Within SCAN+rVV10, 1T-SiTe₂ (P3̄m1, no. 164) is found to have an average volume per atom of 28 Å3/atom. Ag6 Cu1 La4 Ni1 (Fmm2, no. 42) was studied in MACE-MPA-0 (machine-learned potential), where its average volume per atom equals 24 Å3/atom.